Simulation summary

[DFT-r2SCAN] platinum monosilicide (Pnma), freestanding 0.84-nm-thick (100)-oriented thin film, 12 atomic planes, both surfaces ending in Si 0.96 Å above the adjacent Pt plane as cut, current in the [010] direction at 300 K, from atomic-sphere projections: layer-resolved ballistic conductance fraction (layer 1 from the top, Si plane) = 5.1 %, layer-resolved ballistic conductance fraction (layer 2 from the top, Pt plane) = 13.4 %, layer-resolved ballistic conductance fraction (layer 3 from the top, Pt plane) = 14.1 %, layer-resolved ballistic conductance fraction (layer 4 from the top, Si plane) = 4.0 %, layer-resolved ballistic conductance fraction (layer 5 from the top, Si plane) = 3.4 %, layer-resolved ballistic conductance fraction (layer 6 from the top, Pt plane) = 10.1 %
[DFT-r2SCAN] nickel disilicide (Fm-3m), freestanding 0.62-nm-thick (111)-oriented thin film, 6 atomic planes, both surfaces ending in Si 0.78 Å above the adjacent Ni plane as cut, current in the [10-1] direction at 300 K, from atomic-sphere projections (remark: a slightly lower magnetic state may exist): layer-resolved ballistic conductance fraction (layer 1 from the top, Si plane) = 13.9 %, layer-resolved ballistic conductance fraction (layer 2 from the top, Ni plane) = 30.9 %, layer-resolved ballistic conductance fraction (layer 3 from the top, Si plane) = 5.2 %
[DFT-r2SCAN] titanium disilicide (Fddd), freestanding 0.64-nm-thick (001)-oriented thin film, lattice parameters a < b < c, film of 3 atomic layers with ordered oxygen adsorption on the top side (5.1 atoms nm⁻²), conduction along [1-10] at 300 K, resolved by projection onto atom-centered spheres: relative contribution of adsorbed oxygen to the ballistic conductance = 2.7 %, ballistic conductance projected onto layer 1 from the top (Ti + Si), normalized to the total = 27.0 %, ballistic conductance projected onto layer 2 from the top (Ti + Si), normalized to the total = 25.8 %, ballistic conductance projected onto layer 3 from the top (Ti + Si), normalized to the total = 44.6 %
[DFT-r2SCAN] nickel monoaluminide (Pm-3m), freestanding [111]-oriented nanowire, 1.07 nm in diameter,, longitudinal transport at 300 K, one 38-atom Al₁₉Ni₁₉ unit per period, from projections onto atom-centered spheres: fraction of the ballistic conductance carried by undercoordinated atoms = 63.0 %
[DFT-r2SCAN] W (Im-3m), free-standing 0.76 nm diameter [100] nanowire, 9 atoms per repeat, 300 K, current along the wire, by projection on atomic spheres: fraction of the ballistic conductance carried by undercoordinated atoms = 94.0 %
[DFT-r2SCAN] molybdenum monophosphide (P-6m2), freestanding 4.93-nm-thick (0001)-oriented thin film, conduction along [11-20] at 300 K, decomposed by atomic-sphere projection, 31 layers of atoms, each face ending in molybdenum: layer-resolved ballistic conductance fraction (layer 13 from the top, Mo plane) = 5.5 %, layer-resolved ballistic conductance fraction (layer 14 from the top, P plane) = 0.3 %, layer-resolved ballistic conductance fraction (layer 15 from the top, Mo plane) = 5.6 %, layer-resolved ballistic conductance fraction (layer 16 from the top, P plane) = 0.3 %
[DFT-PBEsol] cobalt metal (Fm-3m), freestanding [100]-oriented nanowire, 0.59 nm in diameter,, 9 atoms/cell, 300 K, I ∥ wire axis, site-projected within atomic spheres (remark: a lower magnetic state may have been missed): fraction of the ballistic conductance carried by undercoordinated atoms = 87.0 %
[DFT-r2SCAN] CoSi (P213), free-standing 2.41 nm thick (100) film, 44 atomic layers, both faces Co/Si-terminated and cut 0.87 Å above the next Co/Si layer, 300 K, current along the more conductive in-plane <100> axis, by projection on atomic spheres (remark: magnetic here, unlike the bulk, perhaps spuriously; functionals differ widely on its moments): layer-resolved ballistic conductance fraction (layer 25 from the top, Co plane) = 1.7 %, layer-resolved ballistic conductance fraction (layer 26 from the top, Si plane) = 0.1 %, layer-resolved ballistic conductance fraction (layer 27 from the top, Si plane) = 0.1 %, layer-resolved ballistic conductance fraction (layer 28 from the top, Co plane) = 2.3 %, layer-resolved ballistic conductance fraction (layer 29 from the top, Co plane) = 2.3 %, layer-resolved ballistic conductance fraction (layer 30 from the top, Si plane) = 0.1 %
[DFT-r2SCAN] cobalt disilicide (Fm-3m), freestanding 3.99-nm-thick (111)-oriented thin film, 39 atomic planes, both surfaces ending in Si 0.77 Å above the adjacent Co plane as cut, current in the [10-1] direction at 300 K, from atomic-sphere projections: layer-resolved ballistic conductance fraction (layer 1 from the top, Si plane) = 1.4 %, layer-resolved ballistic conductance fraction (layer 2 from the top, Co plane) = 7.6 %, layer-resolved ballistic conductance fraction (layer 3 from the top, Si plane) = 1.0 %, layer-resolved ballistic conductance fraction (layer 4 from the top, Si plane) = 0.8 %, layer-resolved ballistic conductance fraction (layer 5 from the top, Co plane) = 6.0 %, layer-resolved ballistic conductance fraction (layer 6 from the top, Si plane) = 0.8 %
[DFT-r2SCAN] elemental tantalum (Im-3m), freestanding 2.98-nm-thick (100)-oriented thin film, 18 ML, T = 300 K, I ∥ [001], atomic-sphere projection: relative contribution of atomic layer 1 from the top to the ballistic conductance = 4.2 %, relative contribution of atomic layer 2 from the top to the ballistic conductance = 3.5 %, relative contribution of atomic layer 3 from the top to the ballistic conductance = 4.5 %, relative contribution of atomic layer 4 from the top to the ballistic conductance = 6.0 %, relative contribution of atomic layer 5 from the top to the ballistic conductance = 6.3 %, relative contribution of atomic layer 6 from the top to the ballistic conductance = 6.4 %
[DFT-r2SCAN] molybdenum (Im-3m), freestanding [110]-oriented nanowire, 1.27 nm in diameter,, 36 atoms/cell, 300 K, I ∥ wire axis, site-projected within atomic spheres (remark: the k-mesh may miscount a channel): fraction of the ballistic conductance carried by undercoordinated atoms = 78.0 %
[DFT-r2SCAN] copper dialuminide (I4/mcm), freestanding [110]-oriented nanowire, 1.35 nm in diameter,, longitudinal transport at 300 K, one 84-atom Al₅₆Cu₂₈ unit per period, from projections onto atom-centered spheres (remark: the k-mesh may miscount a channel): fraction of the ballistic conductance carried by undercoordinated atoms = 62.0 %